DFT results

Crystal; Space group; Case; Method; Remark; Result
rhombohedral MgTiN2; R-3m; lithium-on-magnesium substitution; a hydrogen-like model (on r2SCAN's band mass); a hydrogen-like estimate; "acceptor ionization energy ΔE_A from the valence band edge 0.00 eV; distance of the deepest charge transition level from the closer band edge 0.00 eV"
rhombohedral SnGe4Te4Se; R3m; copper-on-tin substitution; a hydrogen-like model (on r2SCAN's band mass); a hydrogen-like estimate; "acceptor ionization energy ΔE_A from the valence band edge 0.00 eV; distance of the deepest charge transition level from the closer band edge 0.00 eV"
2H-tungsten disulphide; P63/mmc; bismuth-on-sulfur substitution; r2SCAN+rVV10, against HSE06's band edges; -; "acceptor ionization energy ΔE_A from the valence band edge 0.30 eV; distance of the deepest charge transition level from the closer band edge 0.30 eV"
Ag2HgSiTe2Se2; C2; Cr on Si's site; r2SCAN+rVV10, against HSE06's band edges; -; "acceptor ionization energy ΔE_A from the valence band edge 0.68 eV; distance of the deepest charge transition level from the closer band edge 0.33 eV; defect PL peak position 0.48 eV; classical capture barrier height in the configuration coordinate diagram 0.30 eV"
CdIn2SiAs4; I-42m; Ni on In's site; r2SCAN+rVV10, against HSE06's band edges; -; "acceptor ionization energy ΔE_A from the valence band edge 0.50 eV; distance of the deepest charge transition level from the closer band edge 0.48 eV"
cubic Bi12SnO20; I23; indium-on-tin substitution; r2SCAN, against HSE06's band edges; -; "acceptor ionization energy ΔE_A from the valence band edge 0.47 eV; distance of the deepest charge transition level from the closer band edge 0.47 eV; defect PL peak position 2.26 eV; classical capture barrier height in the configuration coordinate diagram 1.62 eV"
BeSnAsP; Cc; Ti on Sn's site; r2SCAN, against HSE06's band edges; -; "acceptor ionization energy ΔE_A from the valence band edge 0.96 eV; distance of the deepest charge transition level from the closer band edge 0.43 eV; defect PL peak position 0.86 eV; classical capture barrier height in the configuration coordinate diagram 1.86 eV"
Mg3BN3; P4/mmm; Na on Mg's site; r2SCAN, against HSE06's band edges; -; "acceptor ionization energy ΔE_A from the valence band edge 0.57 eV; distance of the deepest charge transition level from the closer band edge 0.57 eV"
cubic Zn8Se7S; F-43m; silver-on-zinc substitution; r2SCAN, against HSE06's band edges; -; "acceptor ionization energy ΔE_A from the valence band edge 0.74 eV; distance of the deepest charge transition level from the closer band edge 0.74 eV"
monoclinic CdZn2Se3; Cc; copper-on-cadmium substitution; r2SCAN+rVV10, against HSE06's band edges; -; "acceptor ionization energy ΔE_A from the valence band edge 1.04 eV; distance of the deepest charge transition level from the closer band edge 1.03 eV"
cubic BaSr3O4; Pm-3m; rubidium-on-strontium substitution; r2SCAN, against HSE06's band edges; -; "acceptor ionization energy ΔE_A from the valence band edge 0.50 eV; distance of the deepest charge transition level from the closer band edge 0.50 eV"
Ba3Te2O9; P63/mmc; Ta on Te's site; r2SCAN, against HSE06's band edges; -; "acceptor ionization energy ΔE_A from the valence band edge 1.37 eV; distance of the deepest charge transition level from the closer band edge 1.37 eV; defect PL peak position 1.72 eV; classical capture barrier height in the configuration coordinate diagram 0.53 eV"
WMo3Se8; P-6m2; Ti on W's site; r2SCAN+rVV10, against HSE06's band edges; -; "acceptor ionization energy ΔE_A from the valence band edge 0.31 eV; distance of the deepest charge transition level from the closer band edge 0.59 eV"
InGa2As3; Cc; Co on Ga's site; r2SCAN+rVV10, against HSE06's band edges; -; "acceptor ionization energy ΔE_A from the valence band edge 0.16 eV; distance of the deepest charge transition level from the closer band edge 0.16 eV"
tetragonal bismuth oxytelluride; I4/mmm; manganese-on-bismuth substitution; r2SCAN, against HSE06's band edges; -; "acceptor ionization energy ΔE_A from the valence band edge 0.15 eV; distance of the deepest charge transition level from the closer band edge 0.15 eV"
gallium(III) nitride; -; nickel-on-gallium substitution; r2SCAN, against HSE06's band edges; -; "acceptor ionization energy ΔE_A from the valence band edge 2.11 eV; distance of the deepest charge transition level from the closer band edge 1.08 eV"
rhombohedral Sb2Se2S; R-3m; bismuth-on-selenium substitution; a hydrogen-like model (on r2SCAN+rVV10's band mass); a hydrogen-like estimate; "acceptor ionization energy ΔE_A from the valence band edge 0.00 eV; distance of the deepest charge transition level from the closer band edge 0.00 eV"
Al2Mo3O12; Pbcn; Cd on Al's site; r2SCAN, against HSE06's band edges; -; "acceptor ionization energy ΔE_A from the valence band edge 1.06 eV; distance of the deepest charge transition level from the closer band edge 1.06 eV"
monoclinic PdSiSe3; C2/m; oxygen interstitial defect; r2SCAN+rVV10, against HSE06's band edges; -; "acceptor ionization energy ΔE_A from the valence band edge 1.49 eV; distance of the deepest charge transition level from the closer band edge 0.34 eV"
Ca3Si2P4; P21/c; Ge on P's site; r2SCAN, against HSE06's band edges; -; "acceptor ionization energy ΔE_A from the valence band edge 0.61 eV; distance of the deepest charge transition level from the closer band edge 0.61 eV"
tetragonal MgZnSn2As4; I-4; manganese-on-tin substitution; r2SCAN+rVV10, against HSE06's band edges; -; "acceptor ionization energy ΔE_A from the valence band edge 0.39 eV; distance of the deepest charge transition level from the closer band edge 0.39 eV"
rhombohedral Sr3MoO6; R-3; antimony-on-molybdenum substitution; r2SCAN, against HSE06's band edges; -; "acceptor ionization energy ΔE_A from the valence band edge 1.33 eV; distance of the deepest charge transition level from the closer band edge 1.33 eV"
orthorhombic Ag3SbS4; Pmn21; manganese-on-antimony substitution; r2SCAN, against HSE06's band edges; -; "acceptor ionization energy ΔE_A from the valence band edge 1.00 eV; distance of the deepest charge transition level from the closer band edge 0.19 eV"
monoclinic Ag2HgGeTe2S2; C2; copper-on-mercury substitution; r2SCAN+rVV10, against HSE06's band edges; -; "acceptor ionization energy ΔE_A from the valence band edge 0.07 eV; distance of the deepest charge transition level from the closer band edge 0.07 eV"